DFT results

1. AuCu3-type Pt3Nd(111) surface: the study of adsorption in the RPA (on RPBE's orbitals and structures) ΔE_RPA(top − best non-top site) for CO 0.01 eV, ΔE_RPA (top − best non-top site) for H adsorption 0.16 eV
2. La2NiIr (Amm2), (001) surface: the study of adsorption in the RPA (on RPBE's orbitals and structures) ΔE_RPA(top − best non-top site) for CO 0.17 eV
3. CoMgSi2(010) surface (Cmcm, orthorhombic): the study of adsorption in the RPA (on RPBE's orbitals and structures) ΔE_RPA(top − best non-top site) for CO 0.05 eV
4. B2 NiSi(110) surface: the study of adsorption in the RPA (on RPBE's orbitals and structures) ΔE_RPA(top − best non-top site) for CO -0.45 eV
5. InNi2Tm2(111) surface (Cmmm, orthorhombic), sites: 2: the study of adsorption in the RPA (on RPBE's orbitals and structures) ΔE_RPA(top − best non-top site) for CO 0.04 eV
6. D024 Pd3Ti(0001) surface (P6_3/mmc, hexagonal): the study of adsorption in the RPA (on RPBE's orbitals and structures) ΔE_RPA(top − best non-top site) for CO 0.30 eV
7. Pd6SrAs4(0001) surface (P-6m2, hexagonal): the study of adsorption in the RPA (on RPBE's orbitals and structures) ΔE_RPA(top − best non-top site) for CO 0.05 eV
8. Cd5Ag4Ba2(001) surface (Fmmm, orthorhombic): the study of adsorption in the RPA (on RPBE's orbitals and structures) ΔE_RPA(top − best non-top site) for CO -0.34 eV
9. MoW2(001) surface (Fmmm, orthorhombic): the study of adsorption in the RPA (on RPBE's orbitals and structures) ΔE_RPA(top − best non-top site) for CO 0.11 eV
10. Pd5Cu2Sb (I4/mmm), (001) surface: the study of adsorption in the RPA (on RPBE's orbitals and structures) ΔE_RPA(top − best non-top site) for CO 0.33 eV, ΔE_RPA (top − best non-top site) for H adsorption 0.70 eV
11. GaTa2C MAX phase(0001) surface (P6_3/mmc, hexagonal): the study of adsorption in the RPA (on RPBE's orbitals and structures) ΔE_RPA(top − best non-top site) for CO 0.65 eV